{"formula": "orthorhombic ordered Cd0.25Mg0.75Se0.5Te0.5", "sg": "Cmm2, no. 35", "xc": "DFT-PBE", "me* [m0]": 0.16}
{"formula": "ZnIn2Te2Se2", "sg": "Fmm2", "xc": "PBE+D3(BJ)", "remark": "doubtful", "me* [m0]": 0.08}
{"formula": "rhombohedral AsI3 (arsenic triiodide)", "sg": "R-3, no. 148", "xc": "DFT (LDA)", "me* [m0]": 0.40}
{"formula": "monoclinic Ga3AsP2O12", "sg": "C2, no. 5", "xc": "DFT-r2SCAN", "me* [m0]": 0.58}
{"formula": "CdZnSnGeO6", "sg": "R3", "xc": "DFT-r2SCAN", "me* [m0]": 0.22}
{"formula": "tetragonal Cs2FI", "sg": "P4/mbm, no. 127", "xc": "WC", "me* [m0]": 0.38}
{"formula": "orthorhombic ordered Sc0.5In0.5N", "sg": "Pmmn, no. 59", "xc": "DFT-PBEsol", "me* [m0]": 0.87}
{"formula": "Sb8S6Te5Se", "sg": "Pm", "xc": "DFT-r2SCAN", "me* [m0]": 0.29}
{"formula": "monoclinic ordered Mg0.6Zn0.1Cd0.3O", "sg": "Pm, no. 6", "xc": "DFT-PBE", "me* [m0]": 0.26}
{"formula": "orthorhombic HfSnSi2O8", "sg": "Immm, no. 71", "xc": "DFT-PBE", "me* [m0]": 0.34}
{"formula": "SbVO4", "sg": "P4/nbm", "xc": "DFT-PBEsol", "remark": "doubtful: the gap is so narrow that the bands may be inverted", "me* [m0]": 0.73}
{"formula": "orthorhombic Sc2Pb4NbBiO12", "sg": "Pmm2, no. 25", "xc": "DFT-PBEsol", "me* [m0]": 0.57}
{"formula": "monoclinic indium aluminum oxide (InAlO3)", "sg": "C2/m, no. 12", "xc": "DFT-r2SCAN", "me* [m0]": 0.31}
{"formula": "monoclinic As2Te3 (arsenic telluride)", "sg": "C2/m, no. 12", "case": "nanosheet, layer count 4", "xc": "r2SCAN+D3(BJ)", "me* [m0]": 0.91}
{"formula": "hexagonal CdH2O2", "case": "nanosheet, layer count 3", "xc": "DFT (LDA)", "me* [m0]": 0.30}
{"formula": "NaLi3H8O4Cl4", "sg": "C2/m", "xc": "DFT-r2SCAN", "me* [m0]": 0.46}
{"formula": "trigonal ZrSSe", "sg": "P3m1, no. 156", "case": "nanosheet, layer count 5", "xc": "PBE+D3(BJ)", "me* [m0]": 0.44}
{"formula": "monoclinic CsGaTeS", "sg": "Cc, no. 9", "xc": "DFT-PBE", "remark": "doubtful", "me* [m0]": 1.68}
{"formula": "rhombohedral BiSbTe3", "sg": "R-3m, no. 166", "case": "nanosheet, layer number N = 1", "xc": "PBE+D3(BJ)", "me* [m0]": 0.10}
{"formula": "orthorhombic RbAlHf2S5O", "sg": "Amm2, no. 38", "xc": "DFT-PBE", "remark": "doubtful", "me* [m0]": 0.70}
{"formula": "triclinic SnGeSi22", "sg": "P1, no. 1", "xc": "DFT-PBEsol", "me* [m0]": 0.27}
{"formula": "orthorhombic Cd3SSeTe", "sg": "Imm2, no. 44", "xc": "DFT-PBEsol", "me* [m0]": 0.04}
{"formula": "Ge4S3Se5", "sg": "C2", "xc": "DFT-PBEsol", "remark": "doubtful", "me* [m0]": 1.64}
{"formula": "rhombohedral CsRbSBr3I3", "sg": "R3m, no. 160", "xc": "DFT-r2SCAN", "remark": "doubtful", "me* [m0]": 0.30}